Computed values

Within r2SCAN+U+rVV10, the (10-12) facet of trigonal TlMn2Cl6 (P-31m, No. 162) is found to have a VBM depth below vacuum of 6.55 eV.

Within r2SCAN, the (100) facet of monoclinic Na2Ti3O7 (P21/m, No. 11) is found to have a VBM depth below vacuum of 5.37 eV.

The (0001) facet of rhombohedral Na2Pb(BO3)2 (R-3, No. 148) was studied in r2SCAN, where its VBM depth below vacuum equals 4.25 eV.

Within r2SCAN, the (010) facet of monoclinic Ag2ZnIn2S5 (Cm, No. 8) is found to have a VBM depth below vacuum of 5.64 eV.

The (112) facet of triclinic Mg2Zr5O12 (P-1, No. 2) was studied in r2SCAN+rVV10, where its VBM depth below vacuum equals 6.96 eV.

The (11-1) facet of monoclinic La4Al2O9 (P21/c, No. 14) was studied in r2SCAN, where its VBM depth below vacuum equals 4.85 eV.

The (0001) facet of trigonal InGeSe3 (P-31m, No. 162) was studied in r2SCAN, where its VBM depth below vacuum equals 6.22 eV.

The (0001) facet of rhombohedral GeI2 (R-3m, No. 166) was studied in r2SCAN+rVV10, where its VBM depth below vacuum equals 5.98 eV.

The (010) facet of orthorhombic CoAsS (Pca21, No. 29) (no spin) was studied in r2SCAN+rVV10, where its VBM depth below vacuum equals 5.59 eV.

Within r2SCAN+rVV10, the (0001) facet of rhombohedral KSbO3 (R-3, No. 148) is found to have a VBM depth below vacuum of 4.17 eV.

The (101) surface of SmBi3S6 (P21/m) was studied in r2SCAN+rVV10 (remark: 4f levels left out), where its VBM depth below vacuum equals 6.01 eV.

The (101) facet of orthorhombic InS (Pnnm, No. 58) was studied in r2SCAN+rVV10, where its VBM depth below vacuum equals 5.46 eV.

Within r2SCAN+U, the (111) facet of double perovskite Ba2NiWO6 is found to have a VBM depth below vacuum of 4.62 eV.

Within r2SCAN+rVV10, the (110) surface of ThTa2O7 (Imma) is found to have a VBM depth below vacuum of 7.05 eV.

Within r2SCAN, the (010) facet of orthorhombic Na2ZnS2 (Ibam, No. 72) is found to have a VBM depth below vacuum of 5.00 eV.

Within r2SCAN, the (101) facet of orthorhombic RbY(SeO3)2 (Pnma, No. 62) is found to have a VBM depth below vacuum of 5.15 eV.

Within r2SCAN+rVV10, the (110) facet of tetragonal Na2HgO2 (I4/mmm, No. 139) is found to have a VBM depth below vacuum of 4.97 eV.

Within r2SCAN, the (010) surface of ErBO3 (C2/c) (remark: 4f levels left out) is found to have a VBM depth below vacuum of 6.47 eV.

Within r2SCAN, the (100) facet of monoclinic Cs2HfTe3 (C2/c, No. 15) is found to have a VBM depth below vacuum of 3.77 eV.

Within r2SCAN+rVV10, the (100) facet of orthorhombic Cu2SiTe2Se (Cmc21, No. 36) is found to have a VBM depth below vacuum of 4.69 eV.

Within r2SCAN, the (110) facet of tetragonal ordered In0.5Al0.5Se (I4/mcm, No. 140) is found to have a VBM depth below vacuum of 4.99 eV.

The (102) facet of tetragonal CuBe2GaSe4 (I-42m, No. 121) was studied in r2SCAN+rVV10, where its VBM depth below vacuum equals 5.25 eV.

Within r2SCAN+rVV10, the (0001) facet of ilmenite-type LiNbO3 is found to have a VBM depth below vacuum of 6.99 eV.

The (010) facet of orthorhombic BeB2C2 (Pmmn, No. 59) was studied in r2SCAN, where its VBM depth below vacuum equals 3.70 eV.

The (100) facet of tetragonal ordered Mg0.8Cd0.2S (I-4m2, No. 119) was studied in r2SCAN, where its VBM depth below vacuum equals 6.32 eV.

The (111) facet of monoclinic HfSnO4 (P2/c, No. 13) was studied in r2SCAN, where its VBM depth below vacuum equals 7.20 eV.

Within r2SCAN, the (0001) facet of rhombohedral CaBi2Se4 (R-3m, No. 166) is found to have a VBM depth below vacuum of 6.31 eV.

The (010) facet of orthorhombic SrLaGaO4 (Cmcm, No. 63) was studied in r2SCAN, where its VBM depth below vacuum equals 4.49 eV.

The (001) facet of monoclinic Tb2SnSe4 (P2/m, No. 10) was studied in r2SCAN (remark: 4f levels left out), where its VBM depth below vacuum equals 5.08 eV.

Within r2SCAN, the (210) facet of orthorhombic CsPO2F2 (Pnma, No. 62) is found to have a VBM depth below vacuum of 7.12 eV.

The (100) surface of SrTeO3 (P21/c) was studied in r2SCAN, where its VBM depth below vacuum equals 5.78 eV.

The (0001) surface of LiAsTeO6 (P-31c) was studied in r2SCAN, where its VBM depth below vacuum equals 7.89 eV.